{"compound": "CCHCHCHCC(ads) → CCCHCHCC(ads) + H(ads) on the Mo(111) surface", "method": "harmonic transition-state theory on rev-vdW-DF2", "remark": "this method missed its lab check on barriers", "200 °C forward rate constant, log10(k/s⁻¹)": 8.5, "300 °C forward rate constant, log10(k/s⁻¹)": 9.4, "400 °C forward rate constant, log10(k/s⁻¹)": 10.0, "log₁₀(k_−1/s⁻¹), reverse step, per site with θ = 1 for each reacting adsorbate, T = 300 °C": 3.0}
{"compound": "reaction Rh(cod)* + O* → Rh* + cyclo[CH(O)CH2CH2CHCHCH2CH2CH]* on Rh(111)", "system": "cod: 1,5-cyclooctadiene", "method": "harmonic transition-state theory on r2SCAN+rVV10//rev-vdW-DF2", "remark": "the same calculation in rev-vdW-DF2 missed its lab check on barriers; a much lower path may exist; only an estimate, as no saddle converged; the slab's lower magnetic state isn't used", "log10(k_f/s⁻¹) at 200 °C, per site at unit coverages": -14.7, "log10(k_f/s⁻¹) at 300 °C, per site at unit coverages": -10.1, "log10(k_f/s⁻¹) at 400 °C, per site at unit coverages": -6.9, "log₁₀(k_−1/s⁻¹), reverse step, per site with θ = 1 for each reacting adsorbate, T = 300 °C": 3.5}
{"compound": "the reaction Ru(C6H6)(chd)* → Ru(cyclo[CH2CHCHCHCHCH])(C6H6)* + H* on Ru(0001) precovered with 3.8 NH per nm²", "system": "1.59 nm² cell, chd: 1,3-cyclohexadiene", "method": "harmonic transition-state theory on RPBE//rev-vdW-DF2", "remark": "may be too fast, as any rise to the separated fragments isn't counted; the reactant is unbound in this method, so this means little", "200 °C forward rate constant, log10(k/s⁻¹)": 6.1, "300 °C forward rate constant, log10(k/s⁻¹)": 7.2, "400 °C forward rate constant, log10(k/s⁻¹)": 8.0}
{"compound": "the reaction Ir(CH3C(O)CHC(CH2)O)* → Ir* + CH3C(O)CHC(CH2)O* on Al/Ir-terminated IrAl(110)", "method": "harmonic transition-state theory on rev-vdW-DF2", "remark": "this method missed its lab check on barriers; an earlier saddle may be higher; the saddle is mainly another motion than the bond's breaking", "200 °C forward rate constant, log10(k/s⁻¹)": 0.4, "300 °C forward rate constant, log10(k/s⁻¹)": 2.8, "400 °C forward rate constant, log10(k/s⁻¹)": 4.4, "log₁₀(k_−1/s⁻¹), reverse step, per site with θ = 1 for each reacting adsorbate, T = 300 °C": 3.4}
{"compound": "the reaction IrCl3* + Zn* → IrCl2* + ZnCl* on Ir(111)", "method": "harmonic transition-state theory on optB88-vdW//rev-vdW-DF2", "remark": "the same calculation in rev-vdW-DF2 missed its lab check on barriers; the saddle is only one stage's, and another may be higher; DFT didn't follow the whole path", "log10(k_f/s⁻¹) at 200 °C, per site at unit coverages": 12.1, "log10(k_f/s⁻¹) at 300 °C, per site at unit coverages": 12.2, "log10(k_f/s⁻¹) at 400 °C, per site at unit coverages": 12.2}